Computed values

- GaMe3 adsorbed on α-cristobalite SiO2(101) with 4.9 OCH3 per nm², associative (non-dissociative) adsorption at 0.61 nm⁻²: HSE06-D3//r2SCAN+rVV10 (remark: not checked against measurements; at best metastable, as a reacted form is lower in r2SCAN+rVV10) E_ads (negative for stable adsorption) -0.67 eV